Calculated properties

Nb<sub>5</sub>YK<sub>2</sub>O<sub>15</sub> (Cmmm) by r2SCAN shifted to the HSE06 gap => refractive index n along [100] at λ = 589 nm 2.37, b-axis refractive index at 589 nm 2.22, RI at 589 nm (along c) 2.30